Calculated properties

Task: estimate the r²SCAN result for Sn$_2$In$_3$AuNi$_6$ [Pmm2, No. 25].
Answer: density of states within about 0.4 eV of the Fermi level 0.598 states/eV per atom

Task: estimate the DFT-LDA result for a film, in (11-20) orientation, of Bi$_2$AuAs (≈10-Å-thick layer with the outermost Au substituted by Ag, indices in the ordered crystal's lattice basis).
Answer: work function 4.32 eV

Task: estimate the MACE-MPA-0 (machine-learned potential) result for Au$_3$PdNi$_3$La$_2$ [Cm, No. 8].
Answer: volume 18.5 Å³/atom

Task: estimate the r2SCAN+D3(BJ) result for Sn$_\text{Zr}$ in Zr$_2$HfSe$_6$ [P-31m, No. 162] (sublattice concentration 1/6).
Answer: lattice constant a 6.549 Å, lattice constant c 6.196 Å, mean distance from the doped site to its 6 nearest neighbours 2.711 Å and change in volume per atom 0.743 %

Task: estimate the GGA-PBEsol result for Pt$_5$Fe$_4$V [P4/mmm, No. 123].
Answer: transverse speed of sound in a polycrystal 2.762 km/s and elastic Debye temperature 385.3 K

Measurements on undoped Al2BaO4 (P63) find a band gap of 5.8 eV (approximate).
Q: What does PBE0 give for Zr$_\text{Al}$ in high-temperature hexagonal Al$_2$BaO$_4$ (sublattice concentration 1/12)?
A: The calculated widest gap near the Fermi level is 4.036 eV, the calculated gap between filled and empty levels is 1.819 eV, the net spin moment of the cell is 1 μB and the largest spin moment on one atom is 0.058 μB.

Task: estimate the DFT-LDA result for the (001) surface of CoGa2 [Cmcm] (12.1 Å film).
Answer: work function 4.54 eV

Task: estimate the PET-MAD-S 1.6 (machine-learned potential) result for the (110) surface plane of Al$_3$Ag [P4/nmm, No. 129] (film thickness 10.2 Å).
Answer: surface energy 1.13 J/m2

Task: estimate the BEEF-vdW result for Ba8CuGa2 [C2/m].
Answer: density of states within about 0.4 eV of the Fermi level 1.087 states/eV per atom

Task: estimate the PET-MAD-S 1.6 (machine-learned potential) result for SnSi$_4$ [Imm2, No. 44].
Answer: volume 22.7 Å³/atom

Q: What does r2SCAN+rVV10 give for Ru$_5$FeTi$_3$Si$_3$ [Imm2, No. 44]?
A: The formation energy is -0.89 eV/atom.

Task: estimate the GGA-PBEsol result for Cu$_\text{Al}$ (site 2 of 2) in Zr$_2$Al$_4$C$_5$ [C2/m, No. 12] (sublattice concentration 1/12) (remark: doubtful: it relaxed to a cell whose proportions differ from the given one's by over 8%).
Answer: density of states within about 0.4 eV of the Fermi level 0.260 states/eV per atom

Q: What does r²SCAN give for a film, in (100) orientation, of WTa$_2$B$_2$ (thickness: approx. 12 Å, indexing: ordered cell)?
A: The work function is 4.26 eV.

Q: What does r²SCAN give for Pt substituting for Cd in CdSiP2 [I-42d] (1 in 10)?
A: The substitution energy is 0.42 eV.

Task: estimate the r²SCAN result for Vac$_\text{Cu}^{0}$ (site 2 of 2) in Cu$_6$Pd$_6$Ca [C2/m, No. 12] (26-atom host supercell).
Answer: density of states within about 0.4 eV of the Fermi level 0.410 states/eV per atom

Task: estimate the GGA-PBEsol result for Cl$_\text{O}$ (site 3 of 4) in AsNbO$_4$ [Pc, No. 7] (sublattice concentration 1/16).
Answer: net spin moment of the cell 1 μB and largest spin moment on one atom 0.348 μB

Task: estimate the DFT-LDA result for Vac$_\text{Ge}^{0}$ (site 1 of 2) in Ge$_2$Si$_5$C$_5$Sn$_2$ [R3m, No. 160] (42-atom host supercell).
Answer: density of states within about 0.4 eV of the Fermi level 0.139 states/eV per atom

Q: What does HSE give for the (11-20) surface plane of Al$_2$YbSi$_2$ [P-3m1, No. 164] (film thickness 16.5 Å) (remark: doubtful: it includes the strain energy of another functional's geometry)?
A: The surface energy is 1.02 J/m2.

Q: What does DFT-LDA give for the (001) surface plane of MoRh$_2$O$_6$ [P4$_2$/mnm, No. 136] (film thickness 13.5 Å)?
A: The work function is 4.55 eV.

Q: What does r2SCAN+rVV10 give for MnSe [P4/nmm, No. 129]?
A: The largest spin moment on one atom is 4.212 μB.

Q: What does r²SCAN give for the (10-10) surface of MgAl2B6 [P6/mmm] (9.1 Å film)?
A: The mean distance to the nearest neighbour is 1.926 Å, the distance between the film's outermost nuclei is 7.771 Å and the shortest distance between two atoms is 1.664 Å.

Task: estimate the HSE result for Au$_4$VHf [P4/mmm, No. 123].
Answer: calculated band gap 0.00 eV

Task: estimate the GGA-PBEsol result for a neutral P vacancy in Ga2NP [P-4m2] (32-atom cell, from the pure elements).
Answer: formation energy 2.24 eV

Q: What does r2SCAN+SOC give for W$_3$Ta$_2$S$_5$Se$_5$ [Cm, No. 8]?
A: The density of states within about 0.4 eV of the Fermi level is 0.228 states/eV per atom.

Q: What does PET-OMat-S (machine-learned potential) give for Cu$_\text{i}^{0}$ in Zn$_4$MgS$_3$Te$_2$ [Cm, No. 8] (relative to the pure elements, supercell of 30 atoms)?
A: The formation energy is 1.16 eV.

Q: What does r²SCAN give for melilite-type CuSr$_2$Si$_2$O$_7$?
A: The largest spin moment on one atom is 0.708 μB.

As measured, CoO (Fm-3m) has a work function of 4.6 eV (photoemission spectroscopy).
Q: What does GGA-PBEsol give for the (10-10) surface of CoO [P63mc] (14.9 Å film) (remark: not the ground state; doubtful)?
A: The work function is 5.61 eV.

Task: estimate the OFR2 result for Zr$_4$C$_3$P [R-3m, No. 166] (remark: doubtful: it includes the strain energy of another functional's geometry).
Answer: formation energy -1.15 eV/atom

Q: What does r²SCAN give for the (001) surface of ZrPtGe [Pnma] (3.8 Å film)?
A: The mean distance to the nearest neighbour is 2.586 Å, the distance between the film's outermost nuclei is 2.314 Å and the shortest distance between two atoms is 2.508 Å.

Q: What does GGA-PBEsol give for Ga$_2$MgTe$_4$ [I-42m, No. 121]?
A: The lowest optical phonon at the zone centre (negative if imaginary) is 53.17 cm⁻¹.

Task: estimate the r²SCAN result for Ru$_6$Nb$_2$TaTi$_3$ [P-3m1, No. 164].
Answer: density of states within about 0.4 eV of the Fermi level 1.067 states/eV per atom

Task: estimate the GGA-PBEsol result for Zr2InC [R-3m].
Answer: density of states within about 0.4 eV of the Fermi level 0.367 states/eV per atom